DFT results

According to r²SCAN+rVV10, In2AsTe in R-3m has a mean atomic volume of 25.8 Å³ per atom.
According to HSE, triclinic Cs4CuTa3F22 in P-1, #2 has a computed smallest direct gap of 4.32 eV and a computed E_g (with SOC) of 4.29 eV.
According to r²SCAN+rVV10, PbF2 in Fm-3m has a shear modulus μ of 25 GPa and a tensile modulus of 67 GPa. As measured, it has a shear modulus of 22.43 GPa (fluorite, 298 K, Hill average of single-crystal elastic constants, resonance) and a Young's modulus of 60.6 GPa (β).
According to the Wannier-Mott model (on r²SCAN's masses and permittivity), wurtzite AlP in P63mc, #186 (remark: by the Wannier-Mott model) has a computed E_b of the optical-gap exciton of 0.04 eV.
According to r²SCAN, rhombohedral Ag2AlO2 in R-3m, #166 has a net magnetization of 0.00 μ_B/atom.
According to r²SCAN, tetragonal ZnAl2SiN4 in I-42m, #121 has a formation energy from the elements of -1.29 eV per atom.
According to HSE06+D3, PtSe2 in R-3m has a static k value of 12.6.
At the DD-r²SCANH level, orthorhombic Sc2TiO5 in Cmc21, #36 shows a computed energy gap of 5.86 eV.
At the r²SCAN level, rhombohedral Li2Ca6Sc4O11 in R3m, #160 shows a calculated density of 3.38 g/cm^3, a ΔE vs. competing phases of 106 meV atom⁻¹, an atomisation energy per atom of 5.73 eV per atom and a density of states at the Fermi level of 0.25 per eV per atom.
At the phonons alone in r²SCAN, at 300 K level, monoclinic Nb5TcNi2B6 in Cm, #8 (spin-orbit: if heavy) shows a resistivity due to electron-phonon scattering at 300 K of 41.65 micro-ohm cm and an electron MFP at 300 K (r²SCAN, incl. SOC correction if any) of 4.9 nm.
According to revTPSS, monoclinic Ho2Sc3Se2S4 in C2/m, #12 (remark: 4f levels left out) has a computed energy gap of 0.00 eV.
At the r²SCAN level, monoclinic KNa3Ba4Mg4Ga4Se16 in C2, #5 shows an e_33,max of 0.49 C m⁻², a largest g_33 over all crystal orientations of 206.7 mV m/N, a hydrostatic piezoelectric charge coefficient of 4.5 pC/N, a largest squared coupling factor of the longitudinal thickness mode of 4.8 %, a max. thickness-shear k² of 17.7 % and a highest e31,f of a substrate-clamped film of 1.11 C m⁻².